crystal, symmetry, functional, result
Li2Ca6Tl, Fmmm, r2SCAN meta-GGA, density 2.47 g/cm³; energy above competing phases 22 meV/atom; cohesive energy 2.12 eV/atom; states at Fermi level 0.70 per eV per atom
Sr2Rh5B4, Fmmm, r2SCAN meta-GGA, surface energy of the lowest termination of the easiest face 1.18 J/m²